DFT results

Compound  Space group  Functional  Remark  Net magnetic moment [μB/atom]
Ti2CrAl5  P4/mmm  GGA-PBEsol  -  0.0
MgTa2N4  Fd-3m  B3LYP  -  0.0
Ru2InSb5  C2/m  r2SCAN+rVV10  -  0.0
Be2Zn2Se3S  C2  r²SCAN  -  0.0
InMg2O4  P1  r²SCAN  -  0.0
SnGe3O8  Immm  r²SCAN  -  0.0
Ag3Co6C  Fmmm  r²SCAN  the magnetic order is undecided  1.1
HfC2O6  Pa-3  r2SCAN+rVV10  -  0.0
Mn2RaN2  I4/mmm  r²SCAN  -  0.0
BiGa5P4  Pm  r2SCAN+rVV10  -  0.0
SnCo8  R-3  r²SCAN  -  1.7
ZnW2O5  P3m1  r²SCAN  -  0.0
Fe2Ni2BaN4  P-1  r²SCAN  -  0.3
Sc3GdO6  P212121  r²SCAN  the magnetic order is undecided  0.7
Nb2ScZnN5  P2/m  r2SCAN+rVV10  -  0.0
Bi2O3  P63  r²SCAN  -  0.0
TiTa2O7  P63/mmc  r2SCAN+rVV10  -  0.0
MoZrO5  P21/c  r2SCAN+rVV10  -  0.0
TiYN2  P3  r²SCAN  -  0.0
Cr7N  P-1  r²SCAN  -  0.0
Ni3Cr3V  P21/m  r²SCAN  the magnetic order is undecided  0.2
CaNdNi6  P3m1  r²SCAN  4f moments left out; the magnetic order is undecided  0.2
NbLaSe4  P2/c  r2SCAN+rVV10  -  0.0
Fe3BeSi2  P-3m1  GGA-PBEsol  -  0.0